Relaxed structures from a DFT study of Mg on Ga's site at the Ga core of the 30° Shockley partial in GaP (F-43m)

They can include metastable forms and reference structures, such as a clean host or a free molecule. Learned potentials proposed many of the starting structures, and made any amorphous part.

The defect in the dipole's cell (Ga287MgP288, charge -1), relaxed in r2SCAN:
576
Lattice="20.6184 -18.908 0.9328 19.5518 18.908 -0.8187 0 0 15.4207" pbc="T T T"
P 12.016 9.047 -0.343
Ga 27.618 9.84 -0.279
P 16.533 5.897 -0.173
Ga 25.449 6.663 -0.184
P 18.741 9.033 -0.155
P 25.412 9.026 -0.199
Ga 14.262 9.825 -0.222
P 14.288 12.189 -0.198
P 21.058 2.741 -0.068
Ga 16.596 3.541 -0.109
Ga 23.276 3.526 -0.09
P 23.223 5.886 -0.142
Ga 18.767 6.674 -0.141
Ga 20.97 9.813 -0.148
P 20.97 12.174 -0.116
Ga 16.53 12.971 -0.125
Ga 23.191 12.957 -0.143
P 23.212 15.319 -0.072
Ga 21.174 0.383 0.046
P 16.594 15.331 -0.042
Ga 18.834 16.133 -0.017
P 12.47 -0.44 0.14
Ga 14.625 0.398 0.053
Ga 25.828 -2.742 0.232
Ga 12.491 -2.808 0.277
P 28.169 -6.669 0.388
P 30.43 -3.447 0.389
Ga 10.314 -6.059 0.451
Ga 30.409 -5.829 0.481
P 10.345 -3.743 0.456
P 8.065 -6.727 0.567
Ga 5.863 -2.788 0.688
Ga 32.705 -2.703 0.825
P 5.908 -0.409 0.823
Ga 3.76 0.426 0.928
P 39.648 -0.407 1.059
Ga 37.441 0.396 1.117
P 32.873 -0.369 1.225
P 4.062 2.775 1.155
Ga 6.329 3.546 1.219
P 6.386 5.907 1.319
Ga 33.182 3.587 1.405
P 31.015 2.859 1.501
P 33.202 5.946 1.478
Ga 8.639 6.666 1.5
P 9.214 -0.6 1.616
P 10.985 2.699 1.625
Ga 28.772 6.739 1.626
P 28.736 9.09 1.619
Ga 10.895 9.864 1.559
Ga 13.212 3.533 1.734
P 13.162 5.894 1.659
P 26.569 5.891 1.728
Ga 15.402 6.679 1.74
P 15.387 9.04 1.719
Ga 24.306 9.806 1.739
P 17.719 2.747 1.842
P 24.388 2.745 1.833
Ga 26.611 3.517 1.804
P 19.885 5.887 1.794
Ga 22.113 6.666 1.787
P 22.082 9.027 1.775
Ga 17.624 9.82 1.771
P 17.638 12.182 1.804
P 24.295 12.167 1.766
Ga 19.869 12.968 1.822
P 28.884 -0.385 1.893
Ga 24.528 0.387 1.94
Ga 19.945 3.529 1.852
P 19.92 15.33 1.902
Ga 22.145 16.13 1.884
P 15.647 -0.399 2.034
P 22.314 -0.407 1.973
Ga 11.304 0.375 1.995
Ga 17.858 0.392 1.992
P 18.014 -16.143 2.12
Ga 20.233 -15.346 2.089
P 20.228 -3.546 2.107
Ga 15.775 -2.758 2.133
Ga 22.452 -2.762 2.11
P 20.296 -12.984 2.164
Ga 15.855 -12.187 2.22
Ga 22.525 -12.198 2.175
P 15.868 -9.827 2.244
P 22.549 -9.836 2.202
Ga 24.784 -9.052 2.245
Ga 18.085 -9.046 2.202
P 18.064 -6.686 2.187
P 24.776 -6.691 2.22
Ga 20.287 -5.904 2.171
P 13.57 -3.56 2.222
P 26.973 -3.537 2.199
Ga 29.206 -2.698 2.238
Ga 30.942 0.652 2.232
Ga 13.61 -5.921 2.263
Ga 27.014 -5.895 2.288
Ga 9.189 -2.889 2.308
P 29.28 -9.862 2.392
Ga 11.416 -9.078 2.374
P 11.403 -6.724 2.398
P 31.534 -6.666 2.443
Ga 6.957 -5.959 2.512
P 6.973 -3.606 2.562
Ga 7.216 0.393 2.63
Ga 33.788 -5.913 2.653
P 33.843 -3.556 2.735
Ga 36.104 -2.775 2.826
P 2.736 -0.408 2.861
Ga 0.537 0.403 2.917
P 36.34 -0.418 3.026
Ga 34.142 0.364 3.122
P 7.501 2.713 3.134
P 34.24 2.753 3.323
Ga 32.084 6.734 3.424
Ga 9.779 3.448 3.478
Mg 29.908 3.65 3.546
P 9.775 5.838 3.459
P 29.865 6.087 3.541
P 12.016 9.045 3.513
Ga 12.013 6.667 3.562
Ga 14.26 9.828 3.635
Ga 27.637 9.831 3.577
P 14.348 2.743 3.703
P 27.642 2.702 3.724
P 16.528 5.889 3.683
P 23.232 5.887 3.712
Ga 18.764 6.67 3.715
Ga 25.458 6.67 3.659
P 18.742 9.032 3.7
P 25.42 9.034 3.655
Ga 20.973 9.815 3.706
P 14.28 12.194 3.662
P 20.981 12.179 3.737
Ga 16.522 12.972 3.734
Ga 23.207 12.967 3.71
Ga 27.756 0.364 3.828
P 21.069 2.744 3.788
Ga 16.586 3.529 3.75
Ga 23.289 3.525 3.764
P 16.577 15.332 3.822
P 23.258 15.334 3.78
Ga 18.814 16.131 3.842
P 18.999 -0.401 3.911
P 25.574 -0.44 3.906
Ga 14.472 0.392 3.932
Ga 21.207 0.387 3.892
P 21.338 -16.138 4.01
Ga 23.573 -15.339 4.022
Ga 19.113 -2.758 4.026
P 12.229 -0.416 4.039
Ga 16.892 -15.355 4.065
P 16.958 -12.988 4.132
P 23.642 -12.979 4.105
Ga 19.176 -12.201 4.099
P 19.195 -9.837 4.127
Ga 21.421 -9.055 4.126
P 21.403 -6.696 4.108
Ga 16.954 -5.902 4.116
Ga 23.633 -5.918 4.133
P 23.572 -3.565 4.06
P 16.9 -3.545 4.057
Ga 12.438 -2.771 4.138
Ga 25.801 -2.775 4.093
Ga 25.883 -12.197 4.169
P 25.916 -9.831 4.187
Ga 14.763 -9.04 4.183
P 14.742 -6.687 4.175
P 28.171 -6.666 4.242
P 30.441 -3.444 4.237
P 12.562 -9.828 4.266
Ga 28.159 -9.042 4.292
Ga 10.26 -5.904 4.315
Ga 30.413 -5.827 4.332
P 10.22 -3.509 4.327
P 8.06 -6.718 4.426
Ga 5.936 -2.788 4.537
P 6.189 -0.42 4.632
Ga 32.736 -2.733 4.666
Ga 3.943 0.398 4.75
Ga 31.006 0.64 4.729
P 39.583 -0.408 4.931
Ga 37.38 0.399 4.999
P 4.093 2.761 5
P 33.06 -0.422 5.064
Ga 6.348 3.534 5.059
P 6.396 5.901 5.162
Ga 33.178 3.595 5.295
P 33.205 5.951 5.327
Ga 8.644 6.667 5.348
Ga 10.895 9.867 5.413
P 10.942 2.675 5.505
P 31.036 2.819 5.542
P 13.15 5.877 5.519
Ga 28.765 6.747 5.476
P 28.734 9.095 5.507
Ga 13.192 3.509 5.598
Ga 26.583 3.522 5.613
P 19.886 5.887 5.648
P 26.563 5.895 5.58
Ga 15.394 6.669 5.595
Ga 22.114 6.664 5.637
P 15.384 9.033 5.572
P 22.081 9.025 5.629
Ga 17.623 9.816 5.624
Ga 24.304 9.802 5.592
P 24.29 12.161 5.626
P 29.05 -0.346 5.717
P 17.724 2.747 5.694
P 24.371 2.743 5.714
Ga 19.949 3.528 5.705
P 17.641 12.177 5.655
Ga 19.872 12.967 5.672
P 19.927 15.33 5.746
Ga 22.152 16.135 5.723
P 15.668 -0.404 5.831
P 22.291 -0.411 5.847
Ga 17.873 0.391 5.813
Ga 24.496 0.384 5.818
Ga 20.224 -15.343 5.945
P 18.003 -16.141 5.977
P 20.292 -12.982 6.019
Ga 22.52 -12.191 6.031
P 18.062 -6.687 6.048
Ga 20.284 -5.906 6.031
P 13.573 -3.565 6.044
P 20.224 -3.548 5.969
Ga 15.777 -2.763 5.973
Ga 22.447 -2.765 5.969
Ga 11.174 0.366 6.044
Ga 15.859 -12.186 6.075
P 15.868 -9.826 6.104
P 22.549 -9.83 6.058
Ga 18.085 -9.047 6.061
Ga 24.785 -9.046 6.103
P 24.782 -6.684 6.075
Ga 13.614 -5.925 6.103
Ga 27.022 -5.885 6.143
P 26.991 -3.524 6.05
Ga 29.229 -2.671 6.082
P 29.282 -9.862 6.245
Ga 11.416 -9.082 6.19
P 11.406 -6.729 6.191
P 31.531 -6.663 6.3
Ga 6.951 -5.971 6.378
Ga 9.157 -2.887 6.376
Ga 33.782 -5.906 6.519
P 6.949 -3.622 6.456
P 33.828 -3.546 6.614
P 2.769 -0.401 6.65
Ga 36.088 -2.763 6.693
Ga 0.564 0.404 6.723
Ga 7.084 0.412 6.684
P 36.271 -0.401 6.923
Ga 34.055 0.427 7.035
P 7.464 2.741 7.011
P 9.156 -0.594 7.063
P 34.269 2.788 7.196
Ga 9.757 3.468 7.347
P 9.767 5.851 7.317
Ga 32.083 6.716 7.271
Ga 29.904 3.576 7.405
P 29.868 5.944 7.382
Ga 12.01 6.671 7.417
P 12.016 9.048 7.367
Ga 27.618 9.84 7.438
P 27.706 2.773 7.546
P 16.534 5.896 7.537
Ga 25.447 6.664 7.508
P 25.411 9.027 7.512
Ga 14.262 9.826 7.488
P 14.288 12.19 7.513
Ga 27.879 0.422 7.612
P 14.37 2.743 7.556
Ga 16.596 3.54 7.602
Ga 23.271 3.525 7.629
P 23.223 5.886 7.569
Ga 18.767 6.673 7.569
P 18.741 9.033 7.555
Ga 20.971 9.813 7.56
P 20.97 12.174 7.594
Ga 16.53 12.972 7.585
Ga 23.191 12.957 7.566
P 23.213 15.319 7.638
P 25.661 -0.393 7.731
P 21.055 2.74 7.652
P 16.595 15.332 7.667
Ga 18.835 16.133 7.692
P 18.958 -0.402 7.776
Ga 14.625 0.398 7.764
Ga 21.174 0.382 7.758
P 21.347 -16.138 7.854
Ga 16.922 -15.346 7.935
Ga 23.582 -15.342 7.864
P 16.88 -3.545 7.915
P 23.594 -3.543 7.913
Ga 19.097 -2.759 7.883
Ga 25.826 -2.744 7.939
P 12.47 -0.441 7.851
P 16.965 -12.981 7.989
P 23.646 -12.981 7.952
Ga 19.183 -12.195 7.957
Ga 25.889 -12.206 8.017
P 19.203 -9.832 7.984
P 25.917 -9.838 8.04
Ga 14.743 -9.054 8.038
Ga 21.428 -9.047 7.983
P 14.72 -6.693 8.033
P 21.414 -6.687 7.964
Ga 16.938 -5.906 7.973
Ga 23.645 -5.902 7.987
Ga 12.491 -2.808 7.989
P 12.523 -9.829 8.12
Ga 28.16 -9.045 8.147
P 28.169 -6.669 8.099
P 30.425 -3.445 8.096
Ga 10.314 -6.06 8.161
Ga 30.409 -5.829 8.19
P 10.345 -3.743 8.168
P 8.065 -6.727 8.286
Ga 5.863 -2.788 8.398
Ga 32.694 -2.694 8.534
P 5.91 -0.409 8.533
Ga 3.761 0.426 8.638
P 39.649 -0.407 8.769
Ga 37.444 0.396 8.824
P 32.871 -0.35 8.931
P 4.065 2.775 8.864
Ga 6.332 3.546 8.929
P 6.387 5.908 9.029
Ga 33.169 3.597 9.143
P 33.199 5.95 9.183
Ga 8.64 6.667 9.21
P 9.214 -0.6 9.326
P 10.984 2.699 9.335
P 30.955 2.891 9.343
Ga 28.762 6.727 9.313
P 28.739 9.077 9.341
Ga 10.896 9.865 9.269
Ga 13.212 3.533 9.444
P 13.162 5.894 9.37
P 26.56 5.899 9.434
P 15.387 9.04 9.428
Ga 24.303 9.808 9.447
Ga 26.617 3.534 9.488
P 19.883 5.888 9.506
Ga 15.402 6.679 9.45
Ga 22.111 6.668 9.496
P 22.079 9.029 9.486
Ga 17.624 9.821 9.48
P 17.639 12.182 9.514
P 24.294 12.168 9.477
Ga 19.869 12.968 9.532
P 28.885 -0.387 9.591
Ga 24.535 0.389 9.649
P 17.716 2.746 9.554
P 24.402 2.747 9.555
Ga 19.94 3.529 9.566
P 19.921 15.33 9.612
Ga 22.146 16.13 9.594
P 15.645 -0.4 9.745
P 22.32 -0.403 9.686
Ga 11.304 0.376 9.705
Ga 17.857 0.391 9.703
P 18.032 -16.144 9.834
Ga 20.246 -15.344 9.801
P 20.231 -3.544 9.818
Ga 15.774 -2.76 9.844
Ga 22.456 -2.759 9.821
P 20.301 -12.982 9.874
Ga 15.861 -12.187 9.929
Ga 22.529 -12.195 9.885
P 22.551 -9.833 9.913
Ga 18.084 -9.047 9.913
P 18.064 -6.687 9.898
P 24.778 -6.687 9.93
Ga 20.287 -5.903 9.882
P 13.569 -3.562 9.933
P 26.973 -3.533 9.909
Ga 29.206 -2.701 9.948
P 15.865 -9.828 9.954
Ga 24.786 -9.049 9.956
Ga 13.609 -5.924 9.973
Ga 27.015 -5.892 10
Ga 9.189 -2.889 10.019
Ga 30.941 0.629 9.951
P 29.281 -9.861 10.103
Ga 11.416 -9.08 10.079
P 11.402 -6.727 10.109
P 31.534 -6.663 10.153
Ga 6.955 -5.955 10.225
P 6.972 -3.603 10.274
Ga 7.216 0.394 10.34
Ga 33.787 -5.906 10.362
P 33.84 -3.546 10.443
Ga 36.106 -2.775 10.535
P 2.739 -0.408 10.571
Ga 0.54 0.403 10.626
P 36.343 -0.417 10.735
Ga 34.147 0.366 10.83
P 7.501 2.713 10.844
P 34.259 2.755 11.029
Ga 32.096 6.715 11.133
Ga 9.779 3.449 11.188
P 9.775 5.838 11.17
P 29.854 6.027 11.25
P 12.016 9.046 11.223
Ga 29.89 3.704 11.257
Ga 12.014 6.667 11.272
Ga 14.26 9.829 11.344
Ga 27.633 9.833 11.287
P 14.345 2.743 11.414
P 27.728 2.762 11.414
P 16.527 5.889 11.394
P 23.23 5.89 11.422
Ga 18.762 6.672 11.425
Ga 25.452 6.676 11.369
P 18.741 9.033 11.41
P 25.416 9.037 11.365
Ga 20.971 9.817 11.417
P 14.28 12.195 11.369
P 20.98 12.18 11.448
Ga 16.523 12.972 11.444
Ga 23.205 12.968 11.421
Ga 27.807 0.38 11.539
P 21.071 2.744 11.499
Ga 16.582 3.529 11.461
Ga 23.29 3.529 11.476
P 16.579 15.332 11.531
P 23.257 15.335 11.491
P 19 -0.402 11.622
P 25.607 -0.401 11.617
Ga 14.471 0.392 11.642
Ga 21.208 0.387 11.604
Ga 18.816 16.13 11.552
P 21.349 -16.138 11.72
Ga 23.581 -15.338 11.732
Ga 19.112 -2.76 11.737
P 12.228 -0.417 11.75
Ga 16.911 -15.35 11.772
P 16.964 -12.984 11.841
P 23.645 -12.977 11.816
Ga 19.184 -12.196 11.809
P 19.199 -9.833 11.838
Ga 21.425 -9.048 11.836
P 21.41 -6.687 11.819
Ga 16.95 -5.908 11.827
Ga 23.642 -5.905 11.843
P 16.898 -3.549 11.767
P 23.588 -3.547 11.771
Ga 12.437 -2.772 11.848
Ga 25.819 -2.75 11.804
Ga 25.886 -12.195 11.879
P 25.918 -9.829 11.897
Ga 14.755 -9.056 11.894
P 14.736 -6.698 11.885
P 30.443 -3.44 11.949
P 12.544 -9.846 11.977
Ga 28.161 -9.04 12.003
P 28.173 -6.663 11.953
Ga 10.259 -5.904 12.025
Ga 30.415 -5.826 12.044
P 10.219 -3.51 12.037
P 8.058 -6.718 12.136
Ga 5.934 -2.784 12.247
P 6.189 -0.417 12.343
Ga 32.734 -2.727 12.378
Ga 31.013 0.623 12.43
Ga 3.943 0.399 12.461
P 39.586 -0.409 12.64
Ga 37.384 0.398 12.709
P 4.095 2.762 12.712
P 33.067 -0.41 12.781
Ga 6.35 3.535 12.77
P 6.396 5.902 12.873
Ga 33.192 3.604 12.981
P 33.208 5.954 13.043
P 30.994 2.872 13.109
Ga 8.645 6.667 13.059
Ga 10.896 9.867 13.124
P 10.941 2.675 13.216
P 13.15 5.878 13.229
Ga 28.758 6.736 13.209
P 28.738 9.084 13.205
Ga 13.191 3.509 13.309
Ga 26.611 3.539 13.336
P 26.556 5.904 13.293
Ga 15.394 6.669 13.305
Ga 22.113 6.667 13.35
P 15.384 9.033 13.281
P 22.078 9.026 13.34
Ga 17.622 9.816 13.335
Ga 24.301 9.803 13.305
P 24.289 12.162 13.337
P 29.068 -0.337 13.443
P 17.722 2.747 13.402
P 24.396 2.748 13.41
Ga 19.945 3.529 13.413
P 19.885 5.888 13.358
P 17.64 12.178 13.366
Ga 19.871 12.968 13.383
Ga 22.152 16.136 13.434
P 15.667 -0.405 13.54
Ga 17.872 0.391 13.523
Ga 24.505 0.389 13.532
P 19.926 15.33 13.457
P 22.299 -0.405 13.556
P 18.017 -16.142 13.68
Ga 20.236 -15.342 13.652
P 20.296 -12.98 13.729
Ga 22.524 -12.188 13.741
Ga 20.286 -5.904 13.741
P 20.228 -3.545 13.679
Ga 15.776 -2.764 13.683
Ga 22.452 -2.761 13.68
Ga 15.867 -12.184 13.786
P 15.868 -9.826 13.815
P 22.552 -9.827 13.767
Ga 18.086 -9.045 13.771
Ga 24.788 -9.042 13.813
P 18.063 -6.686 13.758
P 24.786 -6.679 13.785
Ga 13.614 -5.928 13.814
P 13.573 -3.567 13.754
P 26.997 -3.514 13.763
Ga 29.238 -2.67 13.8
Ga 11.174 0.366 13.755
Ga 11.417 -9.083 13.906
P 11.405 -6.731 13.901
Ga 27.026 -5.879 13.854
P 29.282 -9.862 13.955
P 31.532 -6.663 14.01
Ga 6.948 -5.966 14.086
Ga 9.156 -2.886 14.086
Ga 33.784 -5.907 14.226
P 6.948 -3.619 14.165
P 33.831 -3.547 14.32
Ga 36.091 -2.765 14.403
P 2.768 -0.4 14.36
Ga 0.563 0.404 14.434
Ga 7.084 0.413 14.395
P 36.276 -0.404 14.632
P 7.463 2.741 14.723
P 9.156 -0.593 14.773
Ga 34.061 0.419 14.762
P 34.273 2.782 14.88
P 9.766 5.85 15.028
Ga 32.085 6.716 14.994
Ga 9.756 3.468 15.058
Ga 29.911 3.576 15.065
P 29.87 5.945 15.098
Ga 12.01 6.671 15.128
Ga 27.884 0.426 15.339
P 14.37 2.743 15.266
P 27.714 2.776 15.263
P 25.665 -0.39 15.445
P 18.959 -0.401 15.484
P 21.345 -16.138 15.566
Ga 16.924 -15.347 15.624
Ga 23.581 -15.342 15.576
P 16.88 -3.544 15.624
P 23.596 -3.542 15.624
Ga 19.097 -2.758 15.593
P 16.966 -12.982 15.7
P 23.646 -12.981 15.662
Ga 19.183 -12.195 15.666
Ga 25.889 -12.206 15.728
P 19.203 -9.832 15.693
Ga 21.428 -9.047 15.693
P 14.72 -6.692 15.743
P 21.415 -6.686 15.673
Ga 16.938 -5.905 15.684
Ga 23.647 -5.901 15.697
P 12.524 -9.829 15.834
P 25.917 -9.837 15.75
Ga 14.743 -9.053 15.752
Ga 28.16 -9.046 15.857
